Calculated properties

compound  symmetry  case  theory  remark  result
monoclinic GeSi$_2$N$_4$  Pm  V$_\text{N}^{0}$ (site 1 of 8), 28 atoms per supercell  GGA-PBEsol  doubtful: the moment doesn't fit the electron count, so bands are partly filled on this k-mesh  total spin magnetic moment of the cell 0.790 μB; largest atomic spin magnetic moment 0.118 μB
trigonal Cu$_2$GaAlO$_4$  P-3m1  V$_\text{Ga}^{0}$, 32 atoms per supercell  r²SCAN  -  total spin magnetic moment of the cell 3 μB; largest atomic spin magnetic moment 0.235 μB
rhombohedral copper chromium disulfide (CuCrS$_2$)  R3m  As$_\text{S}$ (4-fold site), 1 in every 14 substituted  GGA-PBEsol  doubtful: the moment doesn't fit the electron count, so bands are partly filled on this k-mesh  total spin magnetic moment of the cell 20.14 μB; largest atomic spin magnetic moment 2.796 μB
monoclinic Hf$_3$ZrS$_5$Se$_3$  Pm  Cl$_\text{S}$ (site 3 of 5), 1 in every 10 substituted  PBE+D3(BJ)  doubtful  total spin magnetic moment of the cell 0.322 μB; largest atomic spin magnetic moment 0.065 μB
willemite-II silicon nitride  -  O$_\text{N}$, with 6.25% oxygen  mBJ  doubtful  total spin magnetic moment of the cell 0.245 μB; largest atomic spin magnetic moment 0.016 μB
magnesite (magnesium carbonate)  -  V$_\text{Mg}^{0}$, 40 atoms per supercell  GGA-PBEsol  -  total spin magnetic moment of the cell 2 μB; largest atomic spin magnetic moment 0.098 μB
hexagonal MoSeTe  P-6m2  Se$_\text{Mo}^{0}$ (next to 6 Se), 24 atoms per supercell  DFT-LDA  doubtful  total spin magnetic moment of the cell 0.000 μB
monoclinic Ge$_6$Si  C2/m  V$_\text{Ge}^{0}$ (site 2 of 6), 42 atoms per supercell  PBE0  doubtful  total spin magnetic moment of the cell 1.987 μB
trigonal HfSnS$_4$  P3m1  P$_\text{S}$ (site 3 of 4), with 25% phosphorus  PBEsol0  doubtful  total spin magnetic moment of the cell 0.120 μB; largest atomic spin magnetic moment 0.053 μB
orthorhombic Y$_2$PF$_3$  Cmmm  Si$_\text{P}$, 1 in every 4 substituted  optB88-vdW  -  total spin magnetic moment of the cell 0.999 μB; largest atomic spin magnetic moment 0.211 μB
rutile-type zirconia  -  Bi$_\text{Zr}$, 1 in every 8 substituted  r2SCAN+D3(BJ)-ATM  doubtful  total spin magnetic moment of the cell 0.499 μB; largest atomic spin magnetic moment 0.065 μB
monoclinic Cd$_2$HgS$_3$  Cm  Sb$_\text{S}$ (next to 2 Cd and 2 Hg), 1 in every 15 substituted  GGA-PBE  doubtful  total spin magnetic moment of the cell 0.001 μB; largest atomic spin magnetic moment 0.000 μB